DFT results

1. the (210) twin boundary in monoclinic ZrO2: r2SCAN shortest O-O distance 2.44 Å, min. O–Zr distance, d_min 1.95 Å, shortest Zr-Zr distance 2.94 Å
2. rutile TiO₂ (101)[010] symmetric tilt grain boundary: r2SCAN (remark: may depend on the cell's size; a lower structure may exist) shortest O-O distance 2.54 Å, min. O–Ti distance, d_min 1.86 Å, shortest Ti-Ti distance 2.94 Å